[HSE06 ΔSCF on r2SCAN+rVV10 geometries] a-InGaZnO4 (6.9 OH/nm²), surface Zn atom (bonded to 3 O, and to Cl of the adsorbate; 0.6 Å below the adsorbate-free surface's top heavy atom) beside intact adsorbed ZnCl2, coverage = 0.86/nm2 (remark: its lab check passed, but had no case like this; one small patch, and a learned potential made the glass; the surface is metastable, as it has a lower form; its calibration, in a metal, may not carry over; a bond of the surface opens): core-level Zn 2p3/2 binding energy (from the vacuum level of the adsorbate-free surface, calibrated to one measured line) = 1026.68 eV
[PBEsol ΔSCF on r2SCAN+rVV10 geometries] hydroxyl-covered wurtzite-type ZnO(0001) bearing 5.6 bridge-bonded OH groups per square nanometer, surface Zn atom (bonded to 4 O; 1.2 Å below the adsorbate-free surface's top heavy atom; one of 3 alike) beside reacted AlMe2Cl (split into C2H6Al (on O) and Cl (on Zn)), coverage = 0.92/nm2 (remark: its lab check passed, but had no case like this; the slab has an unscreened polarization field; the slab's own field lowers the top's lines by roughly 0.2 eV against the substrate's; its calibration, in a metal, may not carry over; other products may be lower): core-level Zn 2p3/2 binding energy (from the vacuum level of the adsorbate-free surface, calibrated to one measured line) = 1024.48 eV